{"compound": "amorphous InGaZnO_x (In/Ga/Zn molar ratio 2/3/1)", "system": "In atom (with a share of the trapped electrons; neighbours O at 2.18, 2.21, 2.22 and 2.22 Å; H at 2.14 Å; nearest metal Ga at 2.60 Å; 1.55 Å from the defect) at an O vacancy holding one H (charge -1; as H on metal; the missing O was bonded to 1 In, 2 Ga and 1 Zn; nearest metals In at 1.6 Å, Ga at 2.0 Å, Ga at 2.1 Å, Zn at 2.7 Å and Ga at 3.5 Å)", "method": "LAK ΔSCF on r²SCAN geometries", "remark": "not checked against measurements; a learned potential made the glass; it may ionize in a larger cell; metals trap two of the electrons, and in HSE06 such forms are almost never as stable as charge +1; without the cell's charged background, about 0.2 eV higher per unit of positive charge", "core-level In 3d binding-energy shift (relative to its element's mean in the defect-free film) [eV]": -0.65}
{"compound": "amorphous InGaZnO_x (In/Ga/Zn molar ratio 4/1/1)", "system": "In atom (bonded to 4 O; to 6 O without the defect; 2.55 Å from the defect) at an O vacancy with one H 4.1 Å away (charge -1; as H on metal; the missing O was bonded to 3 In and 1 Ga; the metals nearest to the vacant site are In at 1.6 Å, In at 1.7 Å, In at 2.5 Å, In at 3.3 Å and In at 3.4 Å)", "method": "HSE06 on r²SCAN geometries", "remark": "such values missed their lab check, which had only other elements; a learned potential made the glass; it may ionize in a larger cell; metals trap two of the electrons, and in HSE06 such forms are almost never as stable as charge +1", "quadrupole coupling C_Q of ¹¹⁵In [MHz]": 232}
{"compound": "C", "space_group": "Fd-3m", "system": "Mg on C's site next to interstitial C, charge -1, spin 1/2, about Cs symmetry", "method": "HSE", "net spin on all the C atoms [electrons]": 1.00, "net spin on all the Mg atoms [electrons]": 0.00}
{"compound": "C interstitial near the polar-face interfaces of SiO₂ on 4H-SiC, model 3", "system": "1.3 Å into the amorphous SiO2 from interface 1, the Si face, (0001), of 4H-SiC against SiO2, bonded to 1 O + 1 Si at charge +2, bonded to 1 O + 2 Si at charge -2, Fermi level at the VBM of 4H-SiC, against graphite", "method": "r²SCAN", "remark": "one site in one model; includes a wider rearrangement of the stack; not checked against measurements", "formation energy (charge +2) [eV]": 4.16, "formation energy (charge +1) [eV]": 3.54, "formation energy (charge 0) [eV]": 3.60, "formation energy (charge -1) [eV]": 6.05, "formation energy (charge -2) [eV]": 8.99}
{"compound": "a-In-Ga-O (cation ratio In:Ga = 1:5)", "system": "Ga atom (bonded to 4 O; 2.40 Å from the defect) at interstitial H (charge +1; as a hydroxyl; nearest metals Ga at 2.4 Å, In at 2.6 Å, Ga at 2.7 Å, Ga at 2.9 Å and Ga at 3.0 Å)", "method": "HSE06 on r²SCAN geometries", "remark": "such values missed their lab check; a learned potential made the glass", "quadrupole coupling C_Q of ⁷¹Ga [MHz]": 15.8}
{"compound": "4H-SiC", "system": "As dopant on a Si site next to a Si vacancy (AsSi–VSi), one Si(h) and one Si(k) site, total magnetic moment 1 μB in charge state -2 and 0 μB in charge state -3, metastable configuration for charge -2", "method": "DD-r²SCAN", "remark": "such values missed their lab check", "vertical emission energy if radiative (electron capture at charge -2) [eV]": 0.17, "vertical photoionization energy (electron release from charge -3) [eV]": 1.00, "vertical emission energy if radiative (hole capture at charge -3) [eV]": 2.50, "vertical photoionization energy (hole release from charge -2) [eV]": 3.33}
{"compound": "an intermediate of the gas-phase ligand exchange IrF6 + Ga(CH3)3 → Ir(CH3)F5 + Ga(CH3)2F", "system": "quartet, whose only reacting bonds are the old Ir-F and the new Ga-F", "method": "ωB97X-D3(BJ)", "Ga-F distance (bond that the reaction forms) [Å]": 2.04, "Ga-F Mayer bond order (bond that the reaction forms)": 0.36}
{"compound": "hydrogen-terminated germanium (110) with one Ge-H bond per top-layer atom", "system": "etch step (*Ge)(*GeH)2Ge(OH) + H2O(g) + NH3(g) → (*GeH)2Ge(OH)2 + *GeH + NH3(g) (H2O breaking the Ge-Ge back bond, with NH3 as the proton's relay), cell area 1.36 nm²", "method": "r²SCAN+rVV10", "remark": "the saddle covers only a later part of the step", "change in the cell's outward dipole (at the transition state, from the surface before the step) [e Å]": 0.17, "Hirshfeld charge of the reacting O atom (at the transition state) [e]": -0.32, "Hirshfeld charge of the reacting N atom (at the transition state) [e]": -0.17}
{"compound": "WO(C₂H₅)Cl₃* + H* -> WOCl₃* + C₂H₆* on W (110)", "method": "RPBE//rev-vdW-DF2", "remark": "a lower path, on which other bonds change too, may exist; the barrier may be far too high, as the path may not begin at the reactant's lowest pose", "activation barrier from the separately adsorbed reactants [eV]": 1.30}
{"compound": "NiAl", "space_group": "No. 221", "system": "randomly distributed substitutional B on Al sites, concentration 24% on the aluminum sublattice, 11.8 per 100 sites overall", "method": "GGA-PBEsol", "remark": "the lattice partly rebuilt itself on relaxing; not fully relaxed", "typical distance from B to the nearest B [Å]": 3.19, "typical distance from B to the nearest Al [Å]": 2.47, "typical distance from B to the nearest Ni [Å]": 2.04, "typical distance from Al to the nearest Al [Å]": 2.68, "typical distance from Al to the nearest Ni [Å]": 2.38, "typical distance from Ni to the nearest Ni [Å]": 2.53}
{"compound": "V_O+H complex in a-InTiO with In:Ti = 5:1", "system": "mean over 3 sites with 3 In around the site, Fermi level at the conduction band minimum, against ½O2 and ½H2", "method": "HSE", "remark": "a learned potential made the glass; not checked against measurements; single trapped electrons weren't searched, and may be lower in hybrids", "formation energy (charge +1) [eV]": 2.93}
{"compound": "bare Ru(0001)", "system": "band of the umbrella of CH3 bonded to three Ru (one mode per cell) at the reacting site before the step Me* → CH2* + H* (earlier: Me is adsorbed alone), 1.0 nm² cell", "method": "r²SCAN+rVV10", "remark": "not checked against measurements", "infrared intensity (per cell, field normal to the surface) [km/mol]": 19}